Calculated properties

1. a-InGaZnO4 (cooling rate 270 K/ps), O atom (bonded to 2 In, 1 Ga and 1 Zn; 3.01 Å from the defect) at an O vacancy (charge 0; the missing O was bonded to 1 In, 1 Ga and 2 Zn; nearest metals In at 1.6 Å, Zn at 1.8 Å, Ga at 2.3 Å, Zn at 2.8 Å and Ga at 3.4 Å): r2SCAN meta-GGA (remark: not checked against measurements; a learned potential made the glass; with the core hole its sign may differ) initial-state chemical shift of the O 1s binding energy from its mean in the defect-free film -0.39 eV, ΔEB(O 1s, initial state) with respect to the same site in the defect-free cell -0.40 eV